Q: What does RPBE on rescaled r2SCAN geometries give for a free-standing [110] nanowire (d = 0.78 nm) of metallic silver in Fm-3m (8 atoms per period)?
A: The density of states at the Fermi level is 0.294 states/(eV atom).

Q: What does PBEsol + non-self-consistent spin-orbit coupling on rescaled r2SCAN geometries give for a free-standing [2-1-10] nanowire (d = 0.43 nm) of tungsten monocarbide in P-6m2 (4 atoms per unit cell, composition W2C2) (remark: partly reconstructed from the ideal cut)?
A: The density of states at the Fermi level is 0.472 states/(eV atom).

Task: estimate the RPBE on rescaled r2SCAN geometries result for a substrate-free layer, 2.28 nm thick, parallel to the (110) plane of copper in Fm-3m (thickness of 18 atomic planes).
Answer: density of states at the Fermi level 0.310 states/(eV atom)

Task: estimate the PBEsol on rescaled r2SCAN geometries result for a free-standing [010] nanowire (d = 0.47 nm) of rhodium monosilicide in Pnma (4 atoms per unit cell, composition Rh2Si2).
Answer: density of states at the Fermi level 0.730 states/(eV atom)

Task: estimate the PBEsol + non-self-consistent spin-orbit coupling on rescaled r2SCAN geometries result for a substrate-free layer, 1.16 nm thick, parallel to the (100) plane of iridium in Fm-3m (thickness: 6 atomic layers, adsorbate: F (ordered, top side only), coverage: 6.7 atoms/nm²).
Answer: density of states at the Fermi level (per atom of the conductor) 0.960 states/(eV atom)

Task: estimate the RPBE on rescaled r2SCAN geometries result for a substrate-free layer, 0.21 nm thick, parallel to the (0001) plane of elemental ruthenium in P6_3/mmc (number of atomic layers N = 1).
Answer: density of states at the Fermi level 1.82 states/(eV atom)

Q: What does RPBE on rescaled r2SCAN geometries give for a free-standing [100] nanowire (d = 1.84 nm) of rhodium aluminide in Pm-3m (60 atoms per unit cell, composition Al30Rh30)?
A: The density of states at the Fermi level is 0.213 states/(eV atom).

Task: estimate the RPBE on rescaled r2SCAN geometries result for a free-standing [010] nanowire (d = 0.45 nm) of Ru2Si in Pnma (5 atoms per unit cell, composition Ru3Si2).
Answer: density of states at the Fermi level 0.485 states/(eV atom)

Q: What does PBEsol on rescaled r2SCAN geometries give for a substrate-free layer, 3.04 nm thick, parallel to the (100) plane of elemental rhodium in Fm-3m (thickness of 16 atomic planes)?
A: The density of states at the Fermi level is 1.36 states/(eV atom).

Task: estimate the DFT (r2SCAN) result for a substrate-free layer, 1.75 nm thick, parallel to the (110) plane of gold in Fm-3m (thickness of 12 atomic planes).
Answer: density of states at the Fermi level 0.301 states/(eV atom)

Task: estimate the DFT (r2SCAN) result for a substrate-free layer, 1.19 nm thick, parallel to the (001) plane of platinum monosilicide in Pnma (16 atomic planes, both surfaces ending in Si 0.66 Å above the adjacent Pt plane as cut).
Answer: density of states at the Fermi level 0.214 states/(eV atom)

Task: estimate the PBEsol on rescaled r2SCAN geometries result for a free-standing [111] nanowire (d = 1.33 nm) of IrAl in Pm-3m (54 atoms per unit cell, composition Al27Ir27) (remark: functionals differ widely on its moments; its moments gain little, and may vanish with more k-points).
Answer: density of states at the Fermi level 0.649 states/(eV atom)